Calculated properties

Sr5Sn3 in I4/mcm / r2SCAN / D<sub>calc</sub> 4.33 g cm⁻³ / formation energy with respect to competing phases 4 meV atom⁻¹ / atomization energy per atom 3.10 eV per atom / electronic DOS g(E<sub>F</sub>) 0.17 per eV per atom
MnSi2 in P4/mmm, no spin / r2SCAN / D<sub>calc</sub> 4.82 g cm⁻³ / atomization energy per atom 4.35 eV per atom / electronic DOS g(E<sub>F</sub>) 0.895 per eV per atom [experimental value: MnSi2 (phase not stated): density = 5.24 g/cm³ (286 K)]
MnIn<sub>15</sub>Se<sub>16</sub>S<sub>8</sub> in P1 / r2SCAN+rVV10 / D<sub>calc</sub> 4.23 g cm⁻³ / formation energy with respect to competing phases 113 meV atom⁻¹ / atomization energy per atom 3.38 eV per atom
SrBe<sub>2</sub>N<sub>2</sub> in I4/mcm / r2SCAN / D<sub>calc</sub> 3.75 g cm⁻³ / formation energy with respect to competing phases -122 meV atom⁻¹ / atomization energy per atom 5.02 eV per atom
Tb<sub>2</sub>Rh<sub>3</sub>Sn<sub>5</sub> in Cmc2<sub>1</sub> / r2SCAN / D<sub>calc</sub> 9.62 g cm⁻³ / formation energy with respect to competing phases -17 meV atom⁻¹ / electronic DOS g(E<sub>F</sub>) 0.40 per eV per atom
Re<sub>2</sub>RhPt<sub>8</sub> in C2/m / r2SCAN / D<sub>calc</sub> 20.51 g cm⁻³ / formation energy with respect to competing phases -3 meV atom⁻¹ / atomization energy per atom 6.11 eV per atom / electronic DOS g(E<sub>F</sub>) 0.78 per eV per atom
Bi3Se4 in R-3m / r2SCAN+rVV10 / D<sub>calc</sub> 7.69 g cm⁻³ / formation energy with respect to competing phases 76 meV atom⁻¹ / atomization energy per atom 2.98 eV per atom / electronic DOS g(E<sub>F</sub>) 0.37 per eV per atom
Cu<sub>5</sub>Au<sub>6</sub> in Immm / r2SCAN / D<sub>calc</sub> 14.80 g cm⁻³ / formation energy with respect to competing phases 31 meV atom⁻¹ / atomization energy per atom 3.66 eV per atom / electronic DOS g(E<sub>F</sub>) 0.30 per eV per atom
YPd<sub>2</sub>P<sub>2</sub> in I4/mmm / r2SCAN / D<sub>calc</sub> 7.34 g cm⁻³ / formation energy with respect to competing phases 48 meV atom⁻¹ / atomization energy per atom 4.84 eV per atom / electronic DOS g(E<sub>F</sub>) 0.24 per eV per atom
Ca<sub>2</sub>SbH in P4/nmm / r2SCAN+rVV10 / D<sub>calc</sub> 3.74 g cm⁻³ / formation energy with respect to competing phases 16 meV atom⁻¹ / atomization energy per atom 3.46 eV per atom
YSeF in Cmcm / r2SCAN / D<sub>calc</sub> 4.72 g cm⁻³ / formation energy with respect to competing phases 12 meV atom⁻¹ / atomization energy per atom 5.71 eV per atom
YTa3N6 in P21/m / r2SCAN / D<sub>calc</sub> 10.47 g cm⁻³ / formation energy with respect to competing phases 58 meV atom⁻¹ / atomization energy per atom 7.05 eV per atom